Relaxed structures from a DFT study of Se on C's site in B4C (Cm)

They can include metastable forms and reference structures, such as a clean host or a free molecule. Learned potentials proposed many of the starting structures, and made any amorphous part.

A periodic cell (B96C23Se, charge +2), relaxed in r2SCAN with forces of up to 0.41 eV/Å left:
120
Lattice="-4.8622 0 8.8409 -8.7521 -5.594 -0.0004 8.7521 -5.594 0.0004" pbc="T T T"
B -4.357 -8.402 0.005
B -0.001 -5.597 0.002
B -4.356 -2.791 0.005
B 0.909 -9.74 0.46
B -3.492 -6.962 0.533
B 0.865 -7.03 0.529
B 5.258 -6.948 0.527
B -3.489 -4.228 0.532
B 0.863 -4.162 0.528
B 5.26 -4.242 0.527
B 0.912 -1.452 0.458
B -0.542 -10.257 1.332
B -1.984 -9.291 1.338
B -1.99 -7.491 1.347
B -6.323 -6.504 1.284
B -6.323 -4.69 1.282
B 2.38 -4.695 1.349
B -1.989 -3.702 1.349
B -1.984 -1.903 1.335
B -0.541 -0.935 1.333
B -4.926 -7.491 1.416
B 3.81 -7.482 1.432
B -0.576 -6.502 1.438
B 2.38 -6.498 1.352
B -0.576 -4.689 1.435
B -4.926 -3.7 1.417
B 3.811 -3.708 1.435
B 1.012 -9.736 2.187
B 1.015 -1.457 2.185
B -3.433 -6.968 2.276
B 0.937 -7.019 2.277
B 5.325 -6.976 2.274
B -3.431 -4.224 2.275
B 0.936 -4.172 2.276
B 5.326 -4.215 2.273
B -8.571 -5.597 2.577
B -6.851 -5.596 2.707
B -2.558 -8.384 2.788
B 1.807 -5.595 2.798
B -2.558 -2.806 2.788
B -4.356 -8.389 2.902
B 0.014 -5.596 2.913
B -4.357 -2.804 2.901
C 1.062 -8.419 3.087
C -3.308 -5.596 3.102
C 5.41 -5.597 3.089
C 1.062 -2.773 3.088
B 4.051 -5.597 3.527
B -0.282 -8.329 3.559
B -4.648 -5.596 3.588
B -0.283 -2.863 3.558
C -1.622 -8.35 4.092
C -6.002 -5.595 4.067
C 2.744 -5.595 4.091
C -1.623 -2.84 4.091
Se -9.33 -5.594 4.308
C -5.087 -8.389 4.389
B 1.931 -8.397 4.419
B -2.446 -5.597 4.426
C -0.705 -5.595 4.405
C -5.086 -2.801 4.389
B 1.93 -2.796 4.42
B 6.126 -5.597 4.462
B -5.948 -6.954 4.942
B 2.805 -6.959 4.94
B -5.945 -4.238 4.942
B 2.807 -4.233 4.94
B -1.698 -9.599 5.027
B -1.563 -7.001 4.958
B -1.566 -4.19 4.957
B -1.692 -1.589 5.022
B -4.455 -9.28 5.77
B -4.434 -7.487 5.76
B -0.052 -6.494 5.777
B -0.052 -4.7 5.775
B -4.434 -3.708 5.762
B -4.454 -1.915 5.769
B -3.052 -10.273 5.89
B -7.353 -7.519 5.894
B 1.37 -7.475 5.855
B -3.011 -6.5 5.864
B -3.012 -4.69 5.862
B -7.353 -3.671 5.895
B 1.37 -3.715 5.857
B -3.051 -0.917 5.891
B -8.769 -6.611 5.961
B -8.769 -4.581 5.96
B -1.519 -9.744 6.742
B -5.858 -6.967 6.7
B -1.487 -7.011 6.704
B 2.883 -6.97 6.687
B -5.858 -4.225 6.699
B -1.488 -4.179 6.703
B 2.884 -4.221 6.686
B -1.518 -1.446 6.74
B -4.989 -8.386 7.206
B -0.61 -5.594 7.225
B -4.99 -2.805 7.207
B -6.768 -8.405 7.34
B -11.164 -5.596 7.335
B -9.371 -5.594 7.267
B -2.411 -5.596 7.338
B -6.769 -2.787 7.339
C -1.353 -8.377 7.544
C -5.736 -5.596 7.525
C 3.026 -5.597 7.486
C -1.353 -2.814 7.543
B -2.694 -8.33 8.013
B -7.066 -5.595 8.032
B 1.685 -5.595 7.978
B -2.695 -2.86 8.01
C -4.038 -8.37 8.48
C -8.412 -5.594 8.529
C 0.352 -5.594 8.504
C -4.038 -2.82 8.479
C -7.496 -8.396 8.82
C -11.863 -5.595 8.778
C -3.135 -5.595 8.825
B 3.913 -5.597 8.775
C -7.495 -2.793 8.82

A periodic cell (B96C23Se), relaxed in r2SCAN with forces of up to 0.29 eV/Å left:
120
Lattice="-4.8622 0 8.8409 -8.7521 -5.594 -0.0004 8.7521 -5.594 0.0004" pbc="T T T"
B -4.34 -8.403 0.015
B -0.004 -5.596 0.009
B -4.35 -2.782 0.008
B 0.924 -9.756 0.443
B 0.926 -1.467 0.445
B -3.481 -6.96 0.538
B 0.864 -7.033 0.539
B 5.262 -6.941 0.536
B -3.479 -4.226 0.527
B 0.869 -4.162 0.525
B 5.278 -4.239 0.542
B -0.5 -10.284 1.321
B -6.308 -6.523 1.267
B -6.306 -4.701 1.259
B -1.978 -1.901 1.338
B -0.523 -0.952 1.321
B -1.957 -9.298 1.367
B -4.912 -7.496 1.414
B -1.978 -7.489 1.362
B 3.814 -7.475 1.436
B -0.572 -6.497 1.446
B 2.37 -6.504 1.361
B -0.57 -4.685 1.438
B 2.379 -4.698 1.352
B -4.915 -3.699 1.409
B -1.983 -3.695 1.357
B 3.82 -3.711 1.44
B 1.052 -9.75 2.148
B 1.041 -1.483 2.17
B -3.428 -6.965 2.281
B 0.921 -7.041 2.294
B 5.329 -6.962 2.287
B -3.425 -4.213 2.275
B 0.935 -4.177 2.281
B 5.333 -4.214 2.289
B -8.528 -5.67 2.561
B -6.833 -5.611 2.684
B -2.552 -8.369 2.819
B 1.804 -5.603 2.794
B -2.554 -2.792 2.802
B -4.353 -8.389 2.904
B 0.012 -5.601 2.913
B -4.36 -2.797 2.897
C 0.982 -8.432 3.069
C -3.308 -5.585 3.104
C 5.416 -5.586 3.118
C 1.058 -2.788 3.09
B -0.378 -8.768 3.623
B -4.645 -5.588 3.594
B 4.066 -5.595 3.568
B -0.279 -2.752 3.615
C -6 -5.596 4.063
C 2.74 -5.593 4.091
C -1.626 -2.803 4.097
C -1.699 -8.29 4.169
Se -9.312 -5.108 4.151
C -5.09 -8.388 4.396
B 1.876 -8.408 4.4
B -2.45 -5.563 4.437
C -0.708 -5.581 4.408
C -5.108 -2.804 4.378
B 1.929 -2.794 4.42
B -2.515 -11.139 4.468
B -5.963 -6.951 4.945
B 2.787 -6.969 4.927
B -5.966 -4.232 4.938
B 2.795 -4.231 4.946
B -1.574 -6.962 4.956
B -1.567 -4.153 4.957
B -1.578 -1.518 5.048
B -1.979 -9.453 5.143
B -4.451 -1.909 5.742
B -4.478 -9.283 5.791
B -4.444 -7.476 5.766
B -0.062 -6.481 5.776
B -0.062 -4.687 5.773
B -4.447 -3.697 5.753
B -7.388 -7.498 5.885
B 1.356 -7.472 5.851
B -8.851 -6.626 5.873
B -3.016 -6.471 5.873
B -3.015 -4.664 5.866
B -7.377 -3.671 5.918
B 1.357 -3.701 5.859
B -3.002 -0.964 5.855
B -3.099 -10.298 5.964
B -8.781 -4.624 5.971
B -5.875 -6.96 6.698
B -1.492 -6.992 6.708
B 2.881 -6.967 6.671
B -5.862 -4.215 6.694
B -1.492 -4.165 6.708
B 2.861 -4.212 6.692
B -1.544 -9.743 6.759
B -1.547 -1.444 6.766
B -5.003 -8.378 7.21
B -9.353 -5.623 7.231
B -0.616 -5.581 7.226
B -4.989 -2.796 7.193
B -6.78 -8.392 7.341
B -11.169 -5.609 7.342
B -2.417 -5.582 7.343
B -6.766 -2.776 7.336
C -5.737 -5.586 7.524
C 3.024 -5.596 7.481
C -1.358 -8.355 7.563
C -1.335 -2.823 7.565
B -2.697 -8.338 8.025
B -7.076 -5.595 8.008
B 1.686 -5.596 7.976
B -2.682 -2.835 7.996
C -4.046 -8.371 8.477
C -8.411 -5.597 8.525
C 0.355 -5.587 8.506
C -4.031 -2.83 8.458
C -7.484 -8.39 8.834
C -11.852 -5.621 8.769
C -3.134 -5.592 8.829
C -7.49 -2.787 8.821
B -4.826 -0.015 8.763

A periodic cell (B96C23Se, charge -2), relaxed in r2SCAN with forces of up to 0.20 eV/Å left:
120
Lattice="-4.8622 0 8.8409 -8.7521 -5.594 -0.0004 8.7521 -5.594 0.0004" pbc="T T T"
B -4.353 -8.401 0
B 0.907 -9.733 0.45
B 0.864 -7 0.51
B 5.257 -6.959 0.511
B -3.48 -6.947 0.519
B -3.491 -4.253 0.505
B 0.85 -4.153 0.523
B 5.262 -4.232 0.525
B 0.89 -1.439 0.489
B -1.982 -9.277 1.345
B -1.987 -7.483 1.341
B -6.337 -6.503 1.295
B 2.373 -6.468 1.331
B -6.325 -4.69 1.256
B -1.995 -3.704 1.345
B -1.992 -1.905 1.34
B -0.533 -10.244 1.351
B -4.926 -7.49 1.404
B 3.799 -7.475 1.399
B -0.576 -6.492 1.432
B -0.584 -4.682 1.433
B 2.368 -4.67 1.35
B -4.929 -3.695 1.388
B 3.811 -3.701 1.427
B -0.555 -0.913 1.372
B 1.037 -9.704 2.159
B 0.99 -1.429 2.225
B -3.437 -6.968 2.261
B 0.951 -7.001 2.264
B 5.308 -6.97 2.251
B -3.442 -4.215 2.255
B 5.327 -4.219 2.264
B 0.911 -4.145 2.293
B -8.594 -5.58 2.646
B -6.858 -5.57 2.696
B -2.55 -8.365 2.784
B 1.835 -5.575 2.788
B -2.571 -2.803 2.783
B -4.357 -8.397 2.884
B 0.023 -5.591 2.898
B -4.369 -2.789 2.872
C 5.417 -5.602 3.031
C 1.052 -8.358 3.053
C -3.315 -5.589 3.092
C 0.991 -2.755 3.128
B -4.649 -5.594 3.581
B -0.24 -8.668 3.728
B 4.186 -5.607 3.755
B -0.334 -2.594 3.752
C -1.676 -8.325 4.099
C -5.998 -5.585 4.067
C 2.771 -5.593 4.096
C -1.697 -2.844 4.101
C -5.101 -8.391 4.38
B 1.926 -8.382 4.397
B -2.447 -5.584 4.42
C -0.705 -5.596 4.391
B 6.144 -5.645 4.449
Se -9.057 -4.941 4.38
C -5.09 -2.791 4.376
B 1.918 -2.799 4.418
B -5.968 -6.959 4.939
B -1.582 -7.003 4.924
B 2.794 -6.953 4.943
B -5.911 -4.213 4.944
B -1.569 -4.176 4.941
B 2.787 -4.24 4.943
B -1.94 -9.623 4.989
B -1.628 -1.48 4.986
B -4.449 -7.484 5.747
B -3.136 -10.356 5.849
B -4.472 -9.288 5.763
B -0.068 -6.504 5.761
B -0.062 -4.708 5.759
B -4.397 -3.684 5.756
B -4.449 -1.911 5.757
B -7.394 -7.544 5.9
B 1.367 -7.486 5.856
B -8.859 -6.689 5.879
B -3.017 -6.493 5.851
B -2.998 -4.685 5.855
B 1.368 -3.727 5.858
B -3.076 -0.959 5.862
B -7.279 -3.678 5.965
B -8.423 -4.891 6.254
B -10.161 -4.191 6.643
B -1.499 -7.021 6.682
B 2.888 -6.966 6.688
B -5.87 -6.946 6.687
B -5.758 -4.21 6.697
B -1.492 -4.193 6.694
B 2.872 -4.213 6.691
B -1.57 -1.482 6.724
B -4.993 -8.373 7.198
B -0.623 -5.605 7.209
B -4.951 -2.785 7.203
B -6.772 -8.395 7.337
B -9.492 -5.673 7.324
B -11.227 -5.63 7.309
B -2.425 -5.599 7.326
B -6.72 -2.777 7.35
C -1.335 -8.409 7.494
C -5.801 -5.571 7.494
C 3.021 -5.592 7.497
B -7.309 -5.481 7.545
C -1.35 -2.86 7.547
B -2.675 -8.389 7.961
B 1.678 -5.589 7.974
B -2.687 -2.784 7.994
C -4.016 -8.357 8.46
C -8.446 -5.619 8.535
C 0.345 -5.593 8.49
C -4.028 -2.794 8.493
C -7.491 -8.379 8.819
C -11.886 -5.604 8.771
B -4.95 -5.588 8.828
C -3.161 -5.574 8.807
B 3.9 -5.588 8.8
B -9.221 -2.8 8.818
C -7.482 -2.807 8.814

A periodic cell (B96C23Se, charge -1, atomic moments summing to 0.6 μB), relaxed in r2SCAN with forces of up to 0.26 eV/Å left:
120
Lattice="-4.8622 0 8.8409 -8.7521 -5.594 -0.0004 8.7521 -5.594 0.0004" pbc="T T T"
B -4.343 -8.404 0.013
B -0.008 -5.592 0.01
B -4.354 -2.785 -0.001
B 0.927 -9.754 0.44
B -3.48 -6.958 0.531
B 0.872 -7.025 0.533
B 5.262 -6.945 0.533
B -3.48 -4.228 0.524
B 0.871 -4.155 0.528
B 5.279 -4.237 0.544
B 0.917 -1.461 0.458
B -0.501 -10.277 1.317
B -6.312 -6.517 1.276
B -6.306 -4.702 1.262
B -1.978 -1.902 1.34
B -0.528 -0.937 1.329
B -1.956 -9.296 1.367
B -4.913 -7.493 1.412
B -1.976 -7.488 1.356
B 3.812 -7.475 1.429
B -0.567 -6.495 1.443
B 2.375 -6.493 1.356
B -0.568 -4.683 1.438
B 2.381 -4.687 1.357
B -4.917 -3.698 1.405
B -1.983 -3.697 1.356
B 3.823 -3.708 1.44
B 1.056 -9.737 2.146
B 1.028 -1.466 2.189
B -3.427 -6.965 2.277
B 0.933 -7.029 2.286
B 5.325 -6.966 2.281
B -3.427 -4.213 2.271
B 0.93 -4.165 2.29
B 5.338 -4.218 2.291
B -8.543 -5.644 2.578
B -6.838 -5.601 2.689
B -2.546 -8.364 2.812
B 1.813 -5.595 2.795
B -2.555 -2.796 2.799
B -4.35 -8.391 2.9
B 0.016 -5.596 2.91
B -4.361 -2.796 2.893
C 0.99 -8.41 3.059
C -3.309 -5.585 3.103
C 5.417 -5.596 3.104
C 1.037 -2.778 3.107
B -0.363 -8.732 3.644
B -4.647 -5.593 3.59
B 4.094 -5.611 3.634
B -0.295 -2.691 3.669
C -5.998 -5.598 4.065
C 2.742 -5.599 4.099
Se -9.292 -5.006 4.144
C -1.65 -2.81 4.104
C -1.707 -8.275 4.17
C -5.09 -8.39 4.394
B 1.875 -8.411 4.401
B -2.453 -5.559 4.439
C -0.709 -5.581 4.407
C -5.109 -2.804 4.379
B 1.927 -2.795 4.425
B 6.224 -5.599 4.471
B -5.963 -6.955 4.946
B 2.781 -6.975 4.935
B -5.954 -4.231 4.938
B 2.789 -4.236 4.95
B -1.584 -6.957 4.958
B -1.569 -4.153 4.956
B -1.593 -1.484 5.024
B -2.052 -9.467 5.104
B -4.474 -9.291 5.782
B -4.443 -7.479 5.764
B -0.065 -6.486 5.776
B -0.063 -4.69 5.772
B -4.439 -3.695 5.761
B -4.453 -1.912 5.76
B -3.122 -10.34 5.929
B -7.391 -7.506 5.899
B 1.351 -7.489 5.854
B -8.834 -6.615 5.886
B -3.018 -6.468 5.876
B -3.012 -4.663 5.872
B -7.361 -3.703 5.928
B 1.36 -3.706 5.865
B -3.03 -0.97 5.883
B -8.709 -4.722 5.974
B -1.499 -9.752 6.703
B -5.871 -6.964 6.697
B -1.493 -6.996 6.706
B 2.873 -6.975 6.676
B -5.845 -4.217 6.696
B -1.492 -4.17 6.708
B 2.865 -4.217 6.694
B -1.53 -1.462 6.744
B -4.996 -8.383 7.208
B -9.392 -5.635 7.246
B -0.616 -5.584 7.224
B -4.989 -2.799 7.202
B -6.776 -8.398 7.341
B -11.174 -5.628 7.337
B -2.416 -5.583 7.344
B -6.764 -2.788 7.338
C -1.345 -8.371 7.54
C -5.737 -5.59 7.525
C 3.023 -5.602 7.484
C -1.337 -2.836 7.565
B -2.684 -8.364 7.999
B -7.096 -5.587 7.96
B 1.687 -5.593 7.982
B -2.685 -2.803 7.983
C -4.029 -8.368 8.471
C -8.418 -5.596 8.521
C 0.354 -5.588 8.506
C -4.03 -2.821 8.467
C -7.486 -8.385 8.83
C -11.849 -5.625 8.768
C -3.134 -5.584 8.828
C -7.489 -2.793 8.821
B -4.822 -0.011 8.766

A periodic cell (B96C23Se, charge +1, atomic moments summing to 0.6 μB), relaxed in r2SCAN with forces of up to 0.18 eV/Å left:
120
Lattice="-4.8622 0 8.8409 -8.7521 -5.594 -0.0004 8.7521 -5.594 0.0004" pbc="T T T"
B -4.351 -8.407 0.012
B -4.349 -2.787 0.01
B 0.921 -9.738 0.446
B 0.918 -1.45 0.449
B -3.488 -6.961 0.532
B 0.868 -7.029 0.524
B 5.266 -6.945 0.533
B -3.485 -4.228 0.531
B 0.866 -4.16 0.525
B 5.267 -4.246 0.532
B -0.528 -10.248 1.318
B -1.976 -9.291 1.341
B -6.318 -6.507 1.27
B 2.38 -6.497 1.349
B -6.315 -4.685 1.27
B 2.381 -4.694 1.347
B -1.976 -1.9 1.34
B -0.53 -0.932 1.324
B -4.92 -7.494 1.415
B -1.985 -7.491 1.35
B 3.817 -7.474 1.435
B -0.572 -6.499 1.436
B -0.571 -4.687 1.434
B -4.919 -3.694 1.417
B -1.985 -3.699 1.353
B 3.818 -3.713 1.44
B 1.025 -9.73 2.166
B 1.024 -1.455 2.167
B -3.43 -6.969 2.276
B 0.936 -7.017 2.274
B 5.333 -6.968 2.283
B -3.427 -4.22 2.275
B 0.935 -4.169 2.276
B 5.335 -4.221 2.28
B -8.559 -5.589 2.557
B -6.843 -5.595 2.689
B -2.553 -8.386 2.793
B 1.811 -5.593 2.792
B -2.554 -2.803 2.795
B -4.352 -8.391 2.903
B 0.018 -5.594 2.91
B -4.353 -2.8 2.902
C 1.053 -8.415 3.079
C -3.314 -5.595 3.103
C 5.437 -5.593 3.111
C 1.053 -2.771 3.082
B 4.08 -5.599 3.548
B -0.287 -8.403 3.581
B -4.653 -5.594 3.594
B -0.286 -2.79 3.59
C -1.63 -8.362 4.1
C -6.011 -5.596 4.064
C 2.756 -5.596 4.08
C -1.632 -2.833 4.102
Se -9.237 -5.614 4.301
C -5.091 -8.389 4.387
B 1.925 -8.392 4.413
B -2.448 -5.599 4.427
C -0.706 -5.597 4.402
C -5.093 -2.803 4.386
B 1.926 -2.803 4.414
B 6.201 -5.59 4.48
B -5.966 -6.956 4.942
B 2.805 -6.956 4.936
B -5.963 -4.237 4.94
B 2.808 -4.237 4.935
B -1.561 -7.008 4.955
B -1.565 -4.188 4.955
B -1.739 -9.58 5.081
B -1.729 -1.621 5.089
B -4.457 -9.282 5.769
B -4.444 -7.486 5.755
B -0.055 -6.493 5.774
B -0.056 -4.702 5.772
B -4.444 -3.711 5.755
B -4.456 -1.914 5.763
B -3.052 -10.255 5.912
B -7.373 -7.54 5.894
B 1.37 -7.465 5.851
B -3.014 -6.502 5.864
B -3.014 -4.691 5.861
B -8.828 -4.503 5.945
B -7.375 -3.653 5.893
B 1.371 -3.726 5.853
B -3.052 -0.938 5.9
B -8.835 -6.71 5.959
B -5.871 -6.969 6.695
B -1.488 -7.013 6.703
B 2.883 -6.969 6.681
B -5.871 -4.222 6.692
B -1.49 -4.18 6.704
B 2.884 -4.224 6.681
B -1.548 -9.745 6.761
B -1.555 -1.444 6.774
B -4.995 -8.385 7.201
B -9.351 -5.6 7.238
B -0.612 -5.595 7.223
B -4.995 -2.805 7.199
B -6.77 -8.412 7.338
B -11.18 -5.595 7.339
B -2.412 -5.596 7.336
B -6.771 -2.781 7.336
C -5.743 -5.595 7.519
C 3.03 -5.596 7.482
C -1.344 -8.368 7.555
C -1.351 -2.828 7.559
B -2.691 -8.336 8
B -7.076 -5.594 8.021
B 1.689 -5.597 7.972
B -2.695 -2.846 8.013
C -4.036 -8.365 8.467
C -8.413 -5.595 8.528
C 0.356 -5.595 8.5
C -4.043 -2.821 8.47
C -7.493 -8.398 8.822
C -11.859 -5.591 8.773
B -4.867 -5.596 8.84
C -3.135 -5.594 8.822
B 3.92 -5.594 8.77
C -7.49 -2.791 8.823

A periodic cell (B96C23Se, charge -4), relaxed in r2SCAN with forces of up to 0.25 eV/Å left:
120
Lattice="-4.8622 0 8.8409 -8.7521 -5.594 -0.0004 8.7521 -5.594 0.0004" pbc="T T T"
B 4.4 -2.818 0.01
B 0.902 -9.736 0.453
B -3.477 -6.955 0.519
B 0.866 -7.002 0.514
B 5.157 -6.96 0.523
B -3.494 -4.262 0.51
B 5.258 -4.262 0.533
B 0.862 -4.156 0.529
B 0.768 -1.425 0.573
B -0.91 -0.738 1.074
B -0.538 -10.204 1.308
B -1.976 -9.246 1.323
B -1.988 -7.471 1.339
B -6.306 -6.503 1.341
B 2.366 -6.488 1.344
B -6.298 -4.721 1.288
B -2.062 -1.931 1.293
B -4.913 -7.494 1.417
B 3.766 -7.512 1.416
B -0.572 -6.493 1.435
B -0.576 -4.685 1.437
B 2.381 -4.687 1.355
B -4.938 -3.724 1.415
B -2 -3.713 1.351
B 3.823 -3.708 1.439
B 1.036 -9.74 2.158
B 5.281 -6.986 2.25
B -7.637 -7.034 2.265
B -3.424 -6.969 2.264
B 0.947 -7.015 2.272
B -3.438 -4.23 2.262
B 0.937 -4.167 2.294
B 5.342 -4.219 2.265
B -8.69 -5.717 2.529
B -6.849 -5.59 2.71
B -2.534 -8.366 2.785
B 1.841 -5.593 2.797
B -2.567 -2.814 2.78
B -4.341 -8.4 2.892
B 0.029 -5.599 2.904
B -4.358 -2.803 2.896
C 5.416 -5.609 3.026
C 1.064 -8.375 3.056
C -3.311 -5.599 3.094
C 1.057 -2.795 3.123
B -4.7 -5.569 3.449
B -0.289 -2.62 3.643
B -0.225 -8.71 3.71
B 4.197 -5.617 3.766
C -1.65 -8.335 4.101
C -5.991 -5.584 4.093
C 2.782 -5.601 4.103
C -1.646 -2.826 4.082
Se -9.063 -4.999 4.32
C -5.079 -8.381 4.391
B 1.932 -8.39 4.407
B -2.448 -5.583 4.424
C -0.694 -5.598 4.397
C -5.079 -2.804 4.398
B 1.939 -2.811 4.43
B 6.12 -5.658 4.461
B -5.954 -6.952 4.942
B -1.564 -7.004 4.93
B -1.542 -4.172 4.939
B -1.912 -9.65 4.977
B 2.802 -6.96 4.959
B -5.899 -4.22 4.957
B 2.805 -4.239 4.951
B -1.642 -1.483 5.001
B -4.467 -9.286 5.777
B -4.439 -7.481 5.755
B -0.046 -6.502 5.773
B -0.035 -4.709 5.772
B -4.389 -3.686 5.781
B -4.453 -1.913 5.787
B -3.121 -10.35 5.858
B -7.39 -7.542 5.889
B 1.376 -7.486 5.859
B -8.862 -6.68 5.87
B -3 -6.49 5.856
B -2.978 -4.683 5.861
B 1.383 -3.725 5.861
B -3.078 -0.965 5.876
B -7.278 -3.678 5.96
B -8.434 -4.878 6.233
B -10.157 -4.2 6.636
B -1.474 -7.016 6.69
B -5.87 -6.95 6.689
B 2.879 -6.943 6.71
B -5.761 -4.206 6.709
B -1.468 -4.198 6.705
B 2.865 -4.228 6.69
B -1.567 -1.487 6.728
B -4.997 -8.376 7.198
B -0.54 -5.603 7.234
B -4.958 -2.783 7.226
B -6.774 -8.405 7.329
B -9.48 -5.679 7.312
B -11.218 -5.633 7.321
B -2.388 -5.599 7.331
B -6.739 -2.768 7.351
C -1.349 -8.418 7.491
C -5.805 -5.572 7.502
C 3.02 -5.564 7.467
B -7.315 -5.478 7.542
C -1.37 -2.861 7.563
B -2.689 -8.404 7.956
B -2.702 -2.737 8.036
C -4.02 -8.35 8.465
B 1.93 -5.732 8.514
C -8.448 -5.626 8.534
C 0.398 -5.618 8.531
C -4.044 -2.778 8.533
B -4.784 -11.152 8.705
C -7.492 -8.377 8.815
C -11.846 -5.595 8.789
B -4.944 -5.589 8.831
C -3.144 -5.579 8.812
B -9.261 -2.816 8.832
C -7.53 -2.831 8.809

A periodic cell (B96C23Se, charge -3, atomic moments summing to 0.6 μB), relaxed in r2SCAN with forces of up to 0.36 eV/Å left:
120
Lattice="-4.8622 0 8.8409 -8.7521 -5.594 -0.0004 8.7521 -5.594 0.0004" pbc="T T T"
B -4.355 -8.404 0.007
B 0.909 -9.729 0.441
B -3.481 -6.956 0.538
B 0.865 -6.995 0.511
B 5.26 -6.96 0.512
B -3.493 -4.258 0.513
B 0.852 -4.15 0.526
B 5.265 -4.234 0.528
B 0.891 -1.441 0.486
B -0.526 -10.244 1.323
B -1.977 -9.281 1.346
B -6.33 -6.502 1.28
B 2.373 -6.465 1.335
B -6.312 -4.7 1.252
B -1.993 -3.702 1.346
B -1.986 -1.903 1.334
B -0.557 -0.901 1.348
B -4.928 -7.496 1.408
B -1.985 -7.488 1.352
B 3.802 -7.473 1.399
B -0.575 -6.49 1.435
B -0.582 -4.678 1.436
B 2.366 -4.665 1.357
B -4.928 -3.694 1.389
B 3.812 -3.706 1.432
B 1.057 -9.7 2.135
B 0.988 -1.422 2.221
B -3.439 -6.974 2.271
B 0.951 -6.999 2.263
B 5.314 -6.969 2.251
B -3.441 -4.213 2.257
B 5.331 -4.222 2.268
B 0.906 -4.135 2.301
B -8.605 -5.569 2.617
B -6.865 -5.57 2.687
B -2.55 -8.369 2.795
B 1.836 -5.57 2.792
B -2.567 -2.802 2.784
B -4.358 -8.4 2.888
B 0.023 -5.587 2.901
B -4.367 -2.785 2.871
C 1.047 -8.362 3.032
C 5.419 -5.604 3.03
C -3.319 -5.589 3.097
C 0.978 -2.744 3.136
B -4.655 -5.591 3.585
B -0.277 -8.697 3.67
B 4.202 -5.607 3.776
B -0.337 -2.526 3.796
C -1.687 -8.312 4.116
C -6.005 -5.584 4.063
C 2.779 -5.588 4.097
C -1.701 -2.847 4.104
Se -9.039 -4.907 4.311
C -5.102 -8.389 4.384
B 1.911 -8.38 4.382
B -2.452 -5.581 4.429
C -0.707 -5.596 4.395
C -5.091 -2.787 4.373
B 1.915 -2.793 4.419
B 6.15 -5.638 4.451
B -5.973 -6.954 4.942
B -1.591 -7 4.934
B 2.793 -6.956 4.935
B -5.922 -4.21 4.944
B -1.571 -4.174 4.941
B 2.787 -4.236 4.945
B -1.909 -9.632 4.992
B -1.621 -1.475 4.978
B -3.128 -10.349 5.848
B -4.47 -9.283 5.767
B -4.454 -7.477 5.751
B 1.36 -7.491 5.846
B -0.071 -6.502 5.762
B -0.064 -4.705 5.761
B -4.403 -3.681 5.754
B -4.449 -1.909 5.757
B -7.396 -7.54 5.905
B -8.848 -6.668 5.872
B -3.021 -6.486 5.859
B -2.999 -4.678 5.859
B 1.368 -3.723 5.861
B -3.071 -0.957 5.857
B -7.288 -3.681 5.957
B -8.379 -4.909 6.293
B -10.145 -4.197 6.646
B -1.499 -7.019 6.688
B 2.882 -6.967 6.68
B -5.876 -6.939 6.694
B -5.766 -4.209 6.698
B -1.492 -4.189 6.696
B 2.873 -4.209 6.69
B -1.552 -1.484 6.716
B -4.996 -8.366 7.198
B -0.623 -5.602 7.21
B -4.955 -2.786 7.2
B -6.775 -8.392 7.34
B -9.48 -5.673 7.334
B -11.218 -5.636 7.299
B -2.426 -5.593 7.33
B -6.723 -2.779 7.342
C -1.331 -8.409 7.498
C -5.808 -5.566 7.508
C 3.025 -5.591 7.486
B -7.325 -5.466 7.575
C -1.349 -2.86 7.553
B -2.673 -8.397 7.955
B 1.686 -5.591 7.975
B -2.685 -2.774 7.995
C -4.013 -8.349 8.455
C 0.349 -5.593 8.489
C -4.028 -2.796 8.49
C -8.459 -5.635 8.57
B -4.829 -11.178 8.775
C -7.496 -8.379 8.823
C -11.874 -5.622 8.757
B -4.948 -5.584 8.831
C -3.161 -5.569 8.811
B -9.218 -2.801 8.82
C -7.479 -2.812 8.812
